First-principles data

crystal & space group & case & theory & remark & result \\
\hline
monoclinic Nb$_2$WMoS$_8$ & No. 8 & - & PBE+D3(BJ) & - & lattice constant a 11.87 Å; lattice constant b 3.232 Å; lattice constant c 11.22 Å; density 5.642 g/cm³; mean distance to the nearest neighbour 2.416 Å; β of the conventional cell 99.06 ° \\
Ni2Cu3 & C2/m & - & DFT (PBEsol) & - & density of states within about 0.2 eV of the Fermi level 0.784 states/eV per atom; spin polarisation near the Fermi level -19.84 %; largest spin moment on one atom 0.127 μB \\
rhombohedral LiRhF$_6$ & No. 148 & Ir$_\text{Rh}$, 1 in 4 & DFT (PBE) & doubtful: the run may have ended in a false, metastable or unconverged electronic or spin state & density of states within about 0.4 eV of the Fermi level 0.643 states/eV per atom; spin polarisation near the Fermi level -52.99 %; net spin moment of the cell 5.801 μB; largest spin moment on one atom 1.123 μB \\
trigonal Ru$_2$RhAl$_3$ & No. 164 & - & rVV10 & - & volume 14 Å³/atom \\
orthorhombic Ga$_3$AsSb$_2$ & No. 44 & (0 1 0)-oriented surface, 12.9 Å film & DFT (LDA) & - & calculated band gap 0.2 eV \\
orthorhombic Ag$_2$CuSn & No. 31 & - & PET-MAD-S 1.6 (machine-learned potential) & - & lowest optical phonon at the zone centre (negative if imaginary) 67.42 cm⁻¹ \\
tetragonal Ta$_2$NbC$_3$ & No. 139 & (0 0 1)-oriented surface, 20.2 Å film & DFT (PBE) & - & surface energy 1.4 J/m2 \\
hexagonal gallium(II) sulfide (GaS) & No. 186 & two-dimensional (2D) nanosheet, 2 layers & r2SCAN+D3(BJ) & - & electron affinity 3.8 eV \\
SnGeSi4 & Cm & P substituting for Si (site 3 of 8), 1 in 24 & DFT (PBEsol) & - & density of states within about 0.4 eV of the Fermi level 0.116 states/eV per atom \\
rock salt potassium chloride & No. 225 & neutral V$_\text{Cl}$, 32-atom cell, Cl-rich & DFT (PBE) & doubtful & formation energy 4.5 eV \\
orthorhombic TiPtNiAl$_3$ & No. 38 & (0 1 0)-oriented surface, 5.8 Å film & WC & - & work function 4.3 eV \\
tetragonal CuBiOTe & No. 129 & (1 0 0)-oriented surface, 10.0 Å film & PBE+D3(BJ) & - & work function 3.8 eV \\
tetragonal MgZnAl$_4$O$_8$ & No. 119 & Ge$_\text{Al}$, 1 in 8 & DFT (PBEsol) & - & lattice constant a 5.781 Å; lattice constant c 8.181 Å; mean distance from the doped site to its 6 nearest neighbours 2.057 Å; change in volume per atom 2.824 % \\
B2NAs & Pm & neutral N-on-As antisite (site 1 of 3), 24-atom cell, from the pure elements & DFT (LDA) & doubtful: it includes the strain energy of another functional's geometry & formation energy -2.5 eV \\
monoclinic W$_3$MoS$_8$ & No. 8 & two-dimensional (2D) nanosheet, 2 layers & PBE+D3(BJ) & doubtful & electron affinity 4.0 eV \\
tetragonal TiNbO$_4$ & No. 119 & - & DFT (PBE) & doubtful & density of states within about 0.4 eV of the Fermi level 0.510 states/eV per atom; spin polarisation near the Fermi level 54.39 % \\
antifluorite potassium sulfide & - & (1 1 1)-oriented surface, 17.0 Å film & DFT (r2SCAN) & - & electron affinity 0.8 eV \\
Hf3Nb5N8 & Pmm2 & - & DFT (PBE) & - & density of states within about 0.4 eV of the Fermi level 0.303 states/eV per atom \\
Mg2STe & P3m1 & (11-20) surface, 4.3 Å film & DFT (PBEsol) & - & electron affinity 3.2 eV \\
trigonal InAlN$_2$ & No. 156 & neutral V$_\text{N}$ (site 5 of 6), 36-atom cell, from the pure elements & DFT (PBE) & - & formation energy 1.5 eV \\
rhombohedral WSSe & No. 160 & two-dimensional (2D) nanosheet, 1 layer & PBEsol+D3(BJ)-ATM & doubtful & electron affinity 3.3 eV \\
Fe5Co2Ni3 & P2/m & Pt substituting for Fe (site 2 of 3), 20% Pt & RPBE & - & density of states within about 0.4 eV of the Fermi level 0.932 states/eV per atom; spin polarisation near the Fermi level -47.47 %; net spin moment of the cell 15.86 μB; largest spin moment on one atom 2.735 μB \\
zinc metagermanate ilmenite & - & B-for-Zn substitution, 1 of 8 replaced & DFT (PBE) & - & substitution energy 0.5 eV \\
hexagonal Cd$_4$Ca$_4$AsP$_3$Cl$_4$ & No. 187 & - & PBE+D4 & - & calculated band gap 0.3 eV \\